compound, symmetry, theory, result, lab value
icosahedral boron arsenide (B6As), -, DFT (PBEsol), density 3.610 g/cm^3; mean distance to the closest neighbouring atom 1.782 angstrom; lattice constant a 6.131 angstrom; c-axis lattice parameter 11.85 angstrom; average distance from As to its 3 nearest neighbors 1.996 angstrom, "density = 3.583 g/cm³ (boron carbide type, rhombohedral, 300 K, X-ray), a = 6.142, c = 11.892 Å (hexagonal)"
ordered W0.5Mo0.5Te1.5S0.5, No. 156, rVV10, density 7.904 g/cm^3; mean distance to the closest neighbouring atom 2.664 angstrom; lattice constant a 3.492 angstrom; c-axis lattice parameter 13.82 angstrom; average distance from Te to its 3 nearest neighbors 2.754 angstrom; average distance from S to its 3 nearest neighbors 2.490 angstrom, -
ordered GeS0.5Te0.375Se0.125, No. 8, rev-vdW-DF2, density 5.023 g/cm^3; mean distance to the closest neighbouring atom 2.548 angstrom; lattice constant a 8.994 angstrom; lattice constant b 7.823 angstrom; c-axis lattice parameter 11.00 angstrom; β angle of the conventional unit cell 90.09 degrees, -
ordered Al0.75Ga0.25P0.5As0.5, No. 160, DFT (PBE), density 3.391 g/cm^3; mean distance to the closest neighbouring atom 2.409 angstrom; lattice constant a 3.977 angstrom; c-axis lattice parameter 38.87 angstrom; average distance from Al to its 4 nearest neighbors 2.433 angstrom; average distance from Ga to its 4 nearest neighbors 2.436 angstrom, -